| crystal | symmetry | system | theory | result |
|---|---|---|---|---|
| PdSi (palladium monosilicide) | P6_3/mmc | - | GGA-PBE | bulk modulus 147 GPa |
| ZrHfSiO6 | P2 | pressurized to 0.5 GPa | GGA-PBEsol | cell parameter a 5.699 Å; lattice parameter b 6.382 Å; cell length c 5.721 Å; density 3.523 g/cc; average distance from each atom to its closest neighbor 1.766 Å; minimum first-shell distance around O 1.627 Å |
| InAlO3 | R3c | - | SevenNet-0+D3(BJ) (machine-learned potential) | G_VRH 86.94 GPa; Young's modulus E in the Hill approximation 222.8 GPa; elastic stiffness constant C11 343.4 GPa; elastic stiffness constant C12 149.3 GPa; elastic stiffness constant C13 94.27 GPa; elastic stiffness constant C33 222.2 GPa |
| ordered Sn0.5Si0.5O2 | I-4 | - | GGA-PBEsol | softest optical mode frequency at q = 0 (negative if unstable) 119.8 1/cm; average high-frequency dielectric constant 2.632; long-wavelength index of refraction (isotropic average) 1.622; birefringence (n_e − n_o) 0.018 |